Calculated properties

Q: What does r²SCAN give for BaRu3Ge6 in Cmcm?
A: The states at the Fermi level is 0.35 per eV per atom.

Task: estimate the r²SCAN result for Mo2Cu3Ga8 in I-43d.
Answer: states at the Fermi level 0.27 per eV per atom